First-principles data

1. interstitial H at the coincidence interface of Pnma NiSi(010) with Ta-terminated WC-type TaN(0001), solute coverage 1 atom per 1.42 nm², 5:19 coincidence cell, 7.4° rotation, TaN strained 3.5% and -3%: r²SCAN (remark: not checked against measurements; an idealized interface, with no sites tried inside the TaN; the host has moments that may be an artifact; the conductor would break within itself first) free-surface segregation energy from an interstitial site in bulk NiSi (negative if bound) (solute on the NiSi fracture surface) -1.49 eV